Relaxed structures from a DFT study of atomic H adsorbed on Ru(0001) precovered with 1.9 (MeCp) per nm²

They can include metastable forms and reference structures, such as a clean host or a free molecule. Learned potentials proposed many of the starting structures, and made any amorphous part.

A slab (C18H22Ru100), relaxed in rev-vdW-DF2 with the first 50 atoms held:
140
Lattice="13.5531 0 0 -6.7765 11.7373 0 0 0 22.5" pbc="T T F"
Ru 0 1.565 6
Ru 2.711 1.565 6
Ru 5.421 1.565 6
Ru 8.132 1.565 6
Ru 10.842 1.565 6
Ru -1.355 3.912 6
Ru 1.355 3.912 6
Ru 4.066 3.912 6
Ru 6.777 3.912 6
Ru 9.487 3.912 6
Ru -2.711 6.26 6
Ru 0 6.26 6
Ru 2.711 6.26 6
Ru 5.421 6.26 6
Ru 8.132 6.26 6
Ru -4.066 8.607 6
Ru -1.355 8.607 6
Ru 1.355 8.607 6
Ru 4.066 8.607 6
Ru 6.776 8.607 6
Ru -5.421 10.955 6
Ru -2.711 10.955 6
Ru 0 10.955 6
Ru 2.711 10.955 6
Ru 5.421 10.955 6
Ru 1.355 0.782 8.138
Ru 4.066 0.782 8.138
Ru 6.777 0.782 8.138
Ru 9.487 0.782 8.138
Ru 12.198 0.782 8.138
Ru 0 3.13 8.138
Ru 2.711 3.13 8.138
Ru 5.421 3.13 8.138
Ru 8.132 3.13 8.138
Ru 10.843 3.13 8.138
Ru -1.355 5.477 8.138
Ru 1.355 5.477 8.138
Ru 4.066 5.477 8.138
Ru 6.777 5.477 8.138
Ru 9.487 5.477 8.138
Ru -2.711 7.825 8.138
Ru 0 7.825 8.138
Ru 2.711 7.825 8.138
Ru 5.421 7.825 8.138
Ru 8.132 7.825 8.138
Ru -4.066 10.172 8.138
Ru -1.355 10.172 8.138
Ru 1.355 10.172 8.138
Ru 4.066 10.172 8.138
Ru 6.777 10.172 8.138
Ru 2.713 10.952 10.238
Ru 0.01 1.564 10.26
Ru 2.707 1.559 10.271
Ru 5.42 1.565 10.281
Ru 8.121 1.563 10.269
Ru 10.836 1.572 10.28
Ru -1.361 3.923 10.274
Ru 1.35 3.908 10.268
Ru 4.063 3.909 10.277
Ru 6.771 3.917 10.264
Ru 9.48 3.92 10.286
Ru -2.714 6.263 10.258
Ru 0.001 6.264 10.262
Ru 2.715 6.26 10.286
Ru 5.421 6.259 10.276
Ru 8.125 6.266 10.259
Ru -4.066 8.598 10.277
Ru -1.351 8.61 10.276
Ru 1.352 8.608 10.285
Ru 4.064 8.601 10.277
Ru 6.779 8.607 10.287
Ru -5.418 10.954 10.269
Ru -2.714 10.96 10.262
Ru 0.002 10.96 10.27
Ru 5.426 10.956 10.274
Ru 4.054 0.777 12.324
Ru 12.2 0.766 12.34
Ru 2.738 3.148 12.317
Ru 5.404 3.147 12.327
Ru 10.811 3.134 12.314
Ru 8.111 3.158 12.319
Ru 1.372 5.475 12.326
Ru 6.766 5.46 12.33
Ru 0.032 7.808 12.335
Ru 8.09 7.825 12.332
Ru 4.084 10.147 12.319
Ru 6.785 10.136 12.324
Ru -4.053 10.18 12.323
Ru -1.382 10.207 12.318
Ru 9.464 0.784 12.353
Ru 0.031 3.123 12.369
Ru -1.357 5.472 12.37
Ru 4.066 5.461 12.361
Ru 9.479 5.479 12.432
Ru 2.7 7.793 12.356
Ru 5.428 7.833 12.361
Ru -2.713 7.857 12.368
Ru 1.351 10.157 12.377
Ru 1.368 0.77 12.453
Ru 6.75 0.803 12.457
H 4.063 7.04 13.439
C -1.043 2.151 14.411
C -1.652 6.957 14.424
C 2.251 10.99 14.42
C 0.433 0.335 14.533
C 8.99 0.715 14.465
C 12.561 0.698 14.461
C 0.307 2.683 14.489
C 10.232 5.307 14.533
C -1.856 5.519 14.479
C 9.595 6.598 14.506
C -2.927 7.655 14.506
C 0.901 10.469 14.483
C -0.002 11.64 14.542
C 7.562 1.103 14.568
C 1.232 1.528 14.591
H 11.622 2.719 14.707
H -0.71 7.427 14.735
H 3.121 10.405 14.74
H 7.665 3.253 14.911
H 8.589 6.78 14.892
H -6.008 11.112 14.931
H 11.796 0.101 14.96
H 9.745 1.272 15.03
H 0.542 3.62 15
H 9.781 4.437 15.013
H -1.162 4.879 15.026
H -4.021 9.448 15.037
H 0.666 9.523 14.974
H -1 11.59 14.983
H 3.113 2.508 15.057
H 3.139 0.738 15.245
H 6.075 2.537 15.23
H -2.254 9.594 15.183
C 7.157 2.352 15.304
C -3.102 8.907 15.326
C 2.515 1.636 15.372
H 2.286 1.753 16.449
H 7.428 2.256 16.373
H -3.172 8.66 16.403

A slab (C18H22Ru100), relaxed in rev-vdW-DF2 with the first 50 atoms held:
140
Lattice="13.5531 0 0 -6.7765 11.7373 0 0 0 22.5" pbc="T T F"
Ru 0 1.565 6
Ru 2.711 1.565 6
Ru 5.421 1.565 6
Ru 8.132 1.565 6
Ru 10.842 1.565 6
Ru -1.355 3.912 6
Ru 1.355 3.912 6
Ru 4.066 3.912 6
Ru 6.777 3.912 6
Ru 9.487 3.912 6
Ru -2.711 6.26 6
Ru 0 6.26 6
Ru 2.711 6.26 6
Ru 5.421 6.26 6
Ru 8.132 6.26 6
Ru -4.066 8.607 6
Ru -1.355 8.607 6
Ru 1.355 8.607 6
Ru 4.066 8.607 6
Ru 6.776 8.607 6
Ru -5.421 10.955 6
Ru -2.711 10.955 6
Ru 0 10.955 6
Ru 2.711 10.955 6
Ru 5.421 10.955 6
Ru 1.355 0.782 8.138
Ru 4.066 0.782 8.138
Ru 6.777 0.782 8.138
Ru 9.487 0.782 8.138
Ru 12.198 0.782 8.138
Ru 0 3.13 8.138
Ru 2.711 3.13 8.138
Ru 5.421 3.13 8.138
Ru 8.132 3.13 8.138
Ru 10.843 3.13 8.138
Ru -1.355 5.477 8.138
Ru 1.355 5.477 8.138
Ru 4.066 5.477 8.138
Ru 6.777 5.477 8.138
Ru 9.487 5.477 8.138
Ru -2.711 7.825 8.138
Ru 0 7.825 8.138
Ru 2.711 7.825 8.138
Ru 5.421 7.825 8.138
Ru 8.132 7.825 8.138
Ru -4.066 10.172 8.138
Ru -1.355 10.172 8.138
Ru 1.355 10.172 8.138
Ru 4.066 10.172 8.138
Ru 6.777 10.172 8.138
Ru -0.003 1.572 10.276
Ru 2.713 1.56 10.26
Ru 5.423 1.559 10.284
Ru 8.128 1.564 10.277
Ru 10.842 1.567 10.283
Ru -1.36 3.917 10.283
Ru 1.35 3.918 10.268
Ru 4.062 3.906 10.267
Ru 6.777 3.904 10.281
Ru 9.488 3.912 10.257
Ru -2.716 6.26 10.264
Ru -0.005 6.261 10.259
Ru 2.718 6.261 10.267
Ru 5.425 6.264 10.261
Ru 8.124 6.257 10.273
Ru -4.064 8.607 10.295
Ru -1.351 8.601 10.275
Ru 1.361 8.61 10.278
Ru 4.072 8.605 10.281
Ru 6.777 8.611 10.264
Ru -5.418 10.964 10.273
Ru -2.705 10.952 10.263
Ru -0.002 10.96 10.256
Ru 2.713 10.955 10.283
Ru 5.417 10.954 10.261
Ru 6.794 0.775 12.339
Ru 12.177 0.783 12.349
Ru -0.049 3.112 12.323
Ru 5.465 3.099 12.325
Ru 8.165 3.103 12.333
Ru 10.828 3.131 12.335
Ru 9.492 5.456 12.32
Ru -2.751 7.828 12.33
Ru 2.713 7.876 12.324
Ru 8.155 7.856 12.326
Ru -4.046 10.137 12.326
Ru -1.337 10.184 12.32
Ru 1.353 10.207 12.329
Ru 6.77 10.173 12.319
Ru 1.331 0.763 12.367
Ru 4.075 0.773 12.424
Ru 9.473 0.792 12.359
Ru 2.732 3.118 12.362
Ru -1.364 5.474 12.421
Ru 1.337 5.465 12.361
Ru 4.064 5.5 12.358
Ru 6.807 5.459 12.37
Ru 5.432 7.83 12.424
Ru 0.001 7.857 12.367
Ru 4.057 10.169 12.357
H 4.066 11.734 13.441
C 1.588 2.086 14.42
C 5.533 5.012 14.42
C 1.027 6.968 14.423
C 3.055 0.274 14.505
C 1.624 0.635 14.505
C 3.853 1.469 14.531
C 2.938 2.632 14.468
C -0.659 5.334 14.528
C 0.808 5.529 14.468
C 6.772 5.767 14.511
C 4.385 5.91 14.465
C -1.278 6.632 14.504
C 6.371 7.186 14.508
C 4.937 7.283 14.531
C -0.239 7.676 14.509
H 0.703 2.652 14.733
H 5.483 3.962 14.732
H 1.966 7.441 14.733
H -2.287 6.827 14.879
H 7.033 7.968 14.889
H -3.376 11.048 14.887
H 4.841 1.513 14.991
H 3.161 3.549 15.019
H -1.125 4.464 14.992
H 1.484 4.867 15.014
H 3.479 5.645 15.013
H 8.876 5.814 15.02
H 4.405 8.117 14.989
H -1.315 9.487 15.013
H 7.386 10.525 15.007
H 13.154 0.245 15.169
H 8.126 4.208 15.161
H 0.452 9.623 15.156
C 7.952 5.285 15.313
C -0.4 8.943 15.309
C -6.158 11.588 15.309
H 7.784 5.463 16.393
H -0.474 8.712 16.389
H -5.91 11.632 16.387

A slab (C18H22Ru100), relaxed in rev-vdW-DF2 with the first 50 atoms held:
140
Lattice="13.5531 0 0 -6.7765 11.7373 0 0 0 22.5" pbc="T T F"
Ru 0 1.565 6
Ru 2.711 1.565 6
Ru 5.421 1.565 6
Ru 8.132 1.565 6
Ru 10.842 1.565 6
Ru -1.355 3.912 6
Ru 1.355 3.912 6
Ru 4.066 3.912 6
Ru 6.777 3.912 6
Ru 9.487 3.912 6
Ru -2.711 6.26 6
Ru 0 6.26 6
Ru 2.711 6.26 6
Ru 5.421 6.26 6
Ru 8.132 6.26 6
Ru -4.066 8.607 6
Ru -1.355 8.607 6
Ru 1.355 8.607 6
Ru 4.066 8.607 6
Ru 6.776 8.607 6
Ru -5.421 10.955 6
Ru -2.711 10.955 6
Ru 0 10.955 6
Ru 2.711 10.955 6
Ru 5.421 10.955 6
Ru 1.355 0.782 8.138
Ru 4.066 0.782 8.138
Ru 6.777 0.782 8.138
Ru 9.487 0.782 8.138
Ru 12.198 0.782 8.138
Ru 0 3.13 8.138
Ru 2.711 3.13 8.138
Ru 5.421 3.13 8.138
Ru 8.132 3.13 8.138
Ru 10.843 3.13 8.138
Ru -1.355 5.477 8.138
Ru 1.355 5.477 8.138
Ru 4.066 5.477 8.138
Ru 6.777 5.477 8.138
Ru 9.487 5.477 8.138
Ru -2.711 7.825 8.138
Ru 0 7.825 8.138
Ru 2.711 7.825 8.138
Ru 5.421 7.825 8.138
Ru 8.132 7.825 8.138
Ru -4.066 10.172 8.138
Ru -1.355 10.172 8.138
Ru 1.355 10.172 8.138
Ru 4.066 10.172 8.138
Ru 6.777 10.172 8.138
Ru 10.846 1.561 10.238
Ru 0.005 1.565 10.276
Ru 2.715 1.564 10.268
Ru 5.418 1.569 10.263
Ru 8.135 1.571 10.266
Ru -1.361 3.917 10.282
Ru 1.366 3.912 10.26
Ru 4.061 3.908 10.271
Ru 6.774 3.911 10.28
Ru 9.476 3.912 10.271
Ru -2.72 6.266 10.284
Ru -0.005 6.272 10.273
Ru 2.707 6.25 10.264
Ru 5.418 6.261 10.281
Ru 8.129 6.264 10.264
Ru -4.071 8.615 10.26
Ru -1.361 8.612 10.26
Ru 1.353 8.611 10.267
Ru 4.07 8.607 10.287
Ru 6.776 8.607 10.272
Ru -2.709 10.947 10.275
Ru -5.422 10.952 10.292
Ru 0.002 10.961 10.274
Ru 2.71 10.955 10.288
Ru 5.425 10.951 10.266
Ru 1.366 0.744 12.326
Ru 12.217 0.744 12.32
Ru 4.085 0.79 12.323
Ru 6.75 0.817 12.319
Ru 0.002 3.113 12.337
Ru 5.409 3.124 12.324
Ru -1.386 5.485 12.312
Ru 4.101 5.495 12.318
Ru 6.755 5.495 12.326
Ru 9.466 5.505 12.32
Ru 2.738 7.813 12.344
Ru 5.436 7.818 12.342
Ru 8.111 7.817 12.33
Ru -4.107 10.175 12.331
Ru 1.371 10.177 12.343
Ru 6.769 10.169 12.341
Ru 9.483 0.781 12.369
Ru 10.821 3.134 12.358
Ru 1.383 5.474 12.373
Ru -2.722 7.827 12.435
Ru -0.014 7.819 12.362
Ru 4.091 10.147 12.352
Ru -1.357 10.201 12.388
Ru 2.724 3.121 12.453
Ru 8.105 3.154 12.457
H 2.765 9.364 13.438
C 10.418 1.667 14.418
C 0.333 4.547 14.415
C 9.081 1.108 14.477
C 8.148 2.253 14.542
C 1.764 2.696 14.528
C 0.349 3.092 14.457
C 10.339 3.125 14.47
C 1.693 5.046 14.496
C -1.948 7.622 14.53
C -0.495 7.912 14.47
C -2.659 8.873 14.524
C -0.378 9.365 14.452
C -1.684 9.985 14.535
C 8.901 3.476 14.571
C 2.592 3.869 14.592
H 11.303 1.102 14.729
H -0.541 5.134 14.714
H 0.533 9.882 14.771
H 2.076 1.726 14.922
H 8.952 5.624 14.934
H -3.669 8.993 14.921
H 3.912 0.001 15.015
H 8.874 0.155 14.969
H 7.151 2.172 14.98
H -0.427 2.516 14.966
H 11.082 3.706 15.026
H 1.952 5.982 14.996
H -2.351 6.719 14.992
H 0.23 7.311 15.024
H 4.49 4.806 15.076
H 5.666 0.215 15.218
H 4.482 3.034 15.241
H 7.377 4.868 15.231
C 8.462 4.709 15.314
C -1.936 11.235 15.337
C 3.875 3.942 15.379
H 8.723 4.609 16.386
H -2.035 10.991 16.411
H 3.645 4.049 16.456

A slab (C18H22Ru100), relaxed in rev-vdW-DF2 with the first 50 atoms held:
140
Lattice="13.5531 0 0 -6.7765 11.7373 0 0 0 22.5" pbc="T T F"
Ru 0 1.565 6
Ru 2.711 1.565 6
Ru 5.421 1.565 6
Ru 8.132 1.565 6
Ru 10.842 1.565 6
Ru -1.355 3.912 6
Ru 1.355 3.912 6
Ru 4.066 3.912 6
Ru 6.777 3.912 6
Ru 9.487 3.912 6
Ru -2.711 6.26 6
Ru 0 6.26 6
Ru 2.711 6.26 6
Ru 5.421 6.26 6
Ru 8.132 6.26 6
Ru -4.066 8.607 6
Ru -1.355 8.607 6
Ru 1.355 8.607 6
Ru 4.066 8.607 6
Ru 6.776 8.607 6
Ru -5.421 10.955 6
Ru -2.711 10.955 6
Ru 0 10.955 6
Ru 2.711 10.955 6
Ru 5.421 10.955 6
Ru 1.355 0.782 8.138
Ru 4.066 0.782 8.138
Ru 6.777 0.782 8.138
Ru 9.487 0.782 8.138
Ru 12.198 0.782 8.138
Ru 0 3.13 8.138
Ru 2.711 3.13 8.138
Ru 5.421 3.13 8.138
Ru 8.132 3.13 8.138
Ru 10.843 3.13 8.138
Ru -1.355 5.477 8.138
Ru 1.355 5.477 8.138
Ru 4.066 5.477 8.138
Ru 6.777 5.477 8.138
Ru 9.487 5.477 8.138
Ru -2.711 7.825 8.138
Ru 0 7.825 8.138
Ru 2.711 7.825 8.138
Ru 5.421 7.825 8.138
Ru 8.132 7.825 8.138
Ru -4.066 10.172 8.138
Ru -1.355 10.172 8.138
Ru 1.355 10.172 8.138
Ru 4.066 10.172 8.138
Ru 6.777 10.172 8.138
Ru 2.71 10.958 10.239
Ru 0.009 1.569 10.257
Ru 2.708 1.564 10.273
Ru 5.422 1.568 10.282
Ru 8.12 1.561 10.264
Ru 10.838 1.573 10.269
Ru -1.361 3.919 10.272
Ru 1.353 3.908 10.27
Ru 4.064 3.91 10.276
Ru 6.768 3.915 10.273
Ru 9.481 3.911 10.282
Ru -2.71 6.264 10.254
Ru -0.005 6.264 10.269
Ru 2.714 6.26 10.28
Ru 5.419 6.264 10.271
Ru 8.129 6.267 10.258
Ru -4.071 8.6 10.276
Ru -1.352 8.611 10.279
Ru 1.352 8.608 10.274
Ru 4.063 8.603 10.279
Ru 6.782 8.608 10.292
Ru -5.418 10.956 10.27
Ru -2.717 10.957 10.275
Ru 0.001 10.96 10.271
Ru 5.425 10.961 10.281
Ru 4.053 0.782 12.325
Ru 9.462 0.788 12.348
Ru 12.195 0.777 12.344
Ru 2.742 3.15 12.32
Ru 5.4 3.146 12.328
Ru 8.128 3.147 12.316
Ru 10.82 3.149 12.325
Ru -1.33 5.489 12.328
Ru 1.342 5.495 12.327
Ru 6.754 5.452 12.326
Ru 0.028 7.791 12.32
Ru 5.397 7.853 12.348
Ru -4.05 10.188 12.323
Ru -1.367 10.196 12.317
Ru 4.08 10.155 12.318
Ru 6.763 10.16 12.319
Ru 0.022 3.142 12.366
Ru 4.063 5.457 12.357
Ru 9.487 5.481 12.355
Ru -2.684 7.843 12.411
Ru 2.703 7.794 12.351
Ru 8.122 7.836 12.439
Ru 1.354 10.15 12.388
Ru 1.36 0.782 12.458
Ru 6.747 0.797 12.453
H 4.054 7.033 13.442
C -1.113 2.135 14.412
C 2.161 10.846 14.44
C 0.449 0.39 14.543
C 8.992 0.578 14.454
C 12.558 0.688 14.467
C 0.212 2.731 14.49
C 9.513 5.966 14.471
C -2.847 6.826 14.47
C -4.737 8.223 14.544
C -3.257 8.206 14.515
C 0.784 10.418 14.492
C -0.05 11.64 14.536
C 7.591 1.052 14.555
C 1.187 1.621 14.594
C 8.346 6.865 14.553
H 11.53 2.675 14.701
H 6.62 5.524 14.7
H -1.872 6.475 14.819
H 2.991 10.219 14.781
H 7.843 3.189 14.862
H 0.469 9.474 14.941
H 11.817 0.053 14.955
H 9.765 1.091 15.038
H 3.034 2.685 15.019
H 0.386 3.681 15.001
H 9.514 5.03 15.04
H -2.656 8.999 14.963
H 8.249 9.035 15.004
H -5.949 11.198 14.973
H -1.048 11.651 14.978
H 3.131 0.921 15.244
H 6.203 2.591 15.2
C 7.065 6.417 15.195
H 6.301 7.207 15.187
C 7.27 2.334 15.272
C 2.473 1.796 15.357
H 7.262 6.116 16.243
H 7.543 2.242 16.341
H 2.248 1.932 16.433
